optB88-vdW gives a neutral Zn-on-Se antisite in ZnN2H4Se (space group No. 4) (32-atom cell, from the pure elements) (remark: doubtful: it includes the strain energy of another functional's geometry) an E_f of 4.5 eV.
DFT-PBE gives a neutral Ta vacancy defect in TaSTe (space group No. 119) (24-atom cell, from the pure elements) an E_f of 2.1 eV.
MACE-MPA-0 (machine-learned potential) predicts that a neutral As-on-Sb antisite in GaBAsSb (space group No. 160) (28-atom cell, from the pure elements) has an E_f of 0.0 eV.
WC predicts that a neutral Zr vacancy in a sheet of HfZrO3Te (24-atom cell, from the pure elements) (remark: doubtful: it includes the strain energy of another functional's geometry) has an E_f of 3.8 eV.
DFT-r2SCAN gives a neutral Nb-on-Ru antisite (next to 1 Nb, 3 Ta and 4 Ti) in Ti2TaNbRu4 (space group No. 166) (32-atom cell, from the pure elements) an E_f of 0.0 eV.
PBE+D3(BJ) predicts that a neutral I interstitial in Cd2Hg2Cl3I5 (space group Pmm2) (24-atom cell, from the pure elements) has an E_f of 0.9 eV.
DFT (LDA) gives a neutral Sc vacancy defect in ordered Sc0.5Al0.5N (space group No. 123) (32-atom cell, from the pure elements) (remark: doubtful: it includes the strain energy of another functional's geometry) an E_f of 9.8 eV.
DFT-r2SCAN gives a neutral F self-interstitial in NaAuF4 (space group No. 140) (24-atom cell, from the pure elements) an E_f of 0.5 eV.
DFT-PBEsol predicts that a neutral Au vacancy defect in B2 ZnAu (space group No. 221) (32-atom cell, Au-rich) has an E_f of 0.6 eV.
MACE-MPA-0 (machine-learned potential) gives a neutral Ca-on-Sr antisite in Sr2CaO3 (space group No. 164) (under -2.4% of biaxial strain in the (0001) plane ({111} on the underlying cubic axes), 24-atom cell, from the pure elements) an E_f of -0.5 eV.
DFT-PBEsol predicts that a neutral Hf vacancy defect in C15 HfZn2 (space group No. 227) (24-atom cell, Zn-rich) has an E_f of 1.0 eV.
PBE+D4 gives a neutral Sb-on-As antisite (site 3 of 3) in In3AlAs3Sb (space group No. 160) (32-atom cell, from the pure elements) (remark: doubtful: it includes the strain energy of another functional's geometry) an E_f of 0.3 eV.
DFT-PBEsol gives a neutral Se vacancy in Mn2SSe (space group R-3m) (28-atom cell, from the pure elements) an E_f of 2.7 eV.
DFT-PBEsol gives a neutral Cu vacancy defect in Zr4CuHg (space group No. 123) (24-atom cell, from the pure elements) (remark: doubtful: it includes the strain energy of another functional's geometry) an E_f of 1.3 eV.
r2SCAN+D3(BJ) predicts that a neutral Se vacancy (site 2 of 3) in WMoSSe3 (space group P3m1) (24-atom cell, from the pure elements) has an E_f of 3.2 eV.
MACE-MPA-0 (machine-learned potential) predicts that a neutral Al vacancy in Sc2GaAlO6 (space group R3) (40-atom cell, from the pure elements) has an E_f of 11.1 eV.